DFT results

[PBEsol] CuSbTe3 in Cmc21: density = 6.261 g/cm3, mean nearest-neighbour distance = 2.676 Å, unit-cell edge length a = 4.303 Å, b-axis length = 19.27 Å, lattice parameter c = 7.271 Å, mean distance d_avg of the 6 nearest atoms from the Sb site = 3.078 Å